With DFT (LDA), we obtain for Mg4BiSbAs2O12 in Amm2 (remark: doubtful: it includes the strain energy of another functional's geometry) a mixing energy relative to Mg2BiAsO6 and Mg2SbAsO6 in the Cmcm structure of -2.512 meV/atom.